Calculated properties

At the r2SCAN+U level, LiMn(SO4)(OH) (P21/c) shows a rms displacement along one axis at 0 K (Li) of 0.086 Å, a rms displacement along one axis at 0 K (Mn) of 0.047 Å, a rms displacement along one axis at 0 K (H) of 0.130 Å, a rms displacement along one axis at 0 K (S) of 0.043 Å and a rms displacement along one axis at 0 K (O) of 0.062 Å.
At the r²SCAN level, LiGdP4O12 (C2/c) shows a rms displacement along one axis at 0 K (Li) of 0.083 Å, a rms displacement along one axis at 0 K (Gd) of 0.032 Å, a rms displacement along one axis at 0 K (P) of 0.041 Å and a rms displacement along one axis at 0 K (O) of 0.059 Å.
According to r²SCAN, α-Li3BO3 has a rms displacement along one axis at 0 K (Li) of 0.080 Å, a rms displacement along one axis at 0 K (B) of 0.053 Å and a rms displacement along one axis at 0 K (O) of 0.058 Å.
According to r²SCAN, YZr5O12 (yttrium zirconium oxide) (P1) has a rms displacement along one axis at 0 K (Y) of 0.035 Å, a rms displacement along one axis at 0 K (Zr) of 0.033 Å and a rms displacement along one axis at 0 K (O) of 0.055 Å.
According to r2SCAN+rVV10, rock-salt BaTe (Fm-3m) has a rms displacement along one axis at 0 K (Ba) of 0.042 Å and a rms displacement along one axis at 0 K (Te) of 0.043 Å.
According to r²SCAN, GdCuS2 (gadolinium copper sulfide) (P21/c) has a rms displacement along one axis at 0 K (Gd) of 0.035 Å, a rms displacement along one axis at 0 K (Cu) of 0.052 Å and a rms displacement along one axis at 0 K (S) of 0.049 Å.
According to r²SCAN, FeB-type TiSi has a rms displacement along one axis at 0 K (Ti) of 0.040 Å and a rms displacement along one axis at 0 K (Si) of 0.044 Å.
At the r²SCAN level, BaHf4(PO4)6 (R-3) shows a rms displacement along one axis at 0 K (Ba) of 0.050 Å, a rms displacement along one axis at 0 K (Hf) of 0.029 Å, a rms displacement along one axis at 0 K (P) of 0.039 Å and a rms displacement along one axis at 0 K (O) of 0.061 Å.
According to r²SCAN, InAl3P4 (indium aluminum phosphide) (P-43m) has a rms displacement along one axis at 0 K (In) of 0.039 Å, a rms displacement along one axis at 0 K (Al) of 0.052 Å and a rms displacement along one axis at 0 K (P) of 0.048 Å.
At the r²SCAN level, KAgF3 (potassium silver fluoride) (Pnma) shows a rms displacement along one axis at 0 K (K) of 0.066 Å, a rms displacement along one axis at 0 K (Ag) of 0.039 Å and a rms displacement along one axis at 0 K (F) of 0.075 Å.
At the r²SCAN level, AgInSnS4 (Imma) shows a rms displacement along one axis at 0 K (Ag) of 0.049 Å, a rms displacement along one axis at 0 K (In) of 0.041 Å, a rms displacement along one axis at 0 K (Sn) of 0.039 Å and a rms displacement along one axis at 0 K (S) of 0.051 Å.
At the r²SCAN level, Ag3O (silver oxide) (P-31m) shows a rms displacement along one axis at 0 K (Ag) of 0.042 Å and a rms displacement along one axis at 0 K (O) of 0.064 Å.
At the r2SCAN+rVV10 level, RbNaS (P4/nmm) shows a rms displacement along one axis at 0 K (Rb) of 0.055 Å, a rms displacement along one axis at 0 K (Na) of 0.068 Å and a rms displacement along one axis at 0 K (S) of 0.060 Å.
At the r2SCAN+rVV10 level, CrSbS4 (C2/m) shows a rms displacement along one axis at 0 K (Cr) of 0.042 Å, a rms displacement along one axis at 0 K (Sb) of 0.036 Å and a rms displacement along one axis at 0 K (S) of 0.050 Å.
According to r2SCAN+rVV10, IrS4 (iridium sulfide) (P21/c) has a rms displacement along one axis at 0 K (Ir) of 0.031 Å and a rms displacement along one axis at 0 K (S) of 0.049 Å.
At the r²SCAN level, C15 PrNi2 shows a rms displacement along one axis at 0 K (Pr) of 0.038 Å and a rms displacement along one axis at 0 K (Ni) of 0.045 Å.